Computed values

formula, symmetry, case, functional, remark, surface energy [J/m2]
KPd5Sb3, #63, (021)-oriented surface, DFT-r2SCAN, -, 0.76
Al2Hf6Pt, #189, (10-10)-oriented surface, DFT-r2SCAN, -, 2.04
F3Tl, #71, (001)-oriented surface, DFT-r2SCAN, perhaps lowered by a distortion, 0.31
Gd2I2Sn, #164, (0001)-oriented surface, r2SCAN+rVV10, -, 0.10
GeIrSe, P21, (100) surface, DFT-r2SCAN, -, 0.95
O14SnTi3Y4, #166, (10-14)-oriented surface, DFT-r2SCAN, -, 1.34
Y3Sn4, Cmcm, (001) surface, DFT-r2SCAN, perhaps lowered by a distortion, 0.82
Ni4Cu4Zn, I4/mmm, (110) surface, DFT-r2SCAN, -, 1.90
HfNiPZr, #11, "(111)-oriented surface, ISPIN = 1", DFT-r2SCAN, -, 1.82
HgMgSe2, #122, (100)-oriented surface, r2SCAN+rVV10, -, 0.49
Hg2STe, #8, (30-1)-oriented surface, r2SCAN+rVV10, -, 0.31
NSc4, #15, (001)-oriented surface, DFT-r2SCAN, -, 1.23
stannite-type Cu2FeGeSe4, -, (112)-oriented surface, DFT-r2SCAN, may be polar, 0.45
MoRu2, #12, (101)-oriented surface, DFT-r2SCAN, -, 2.78
Sr3La(CN2)2F5, Cm, (010) surface, r2SCAN+rVV10, -, 0.89
Al4Cu4MoO32S7, #8, (11-1)-oriented surface, DFT-r2SCAN, -, 0.42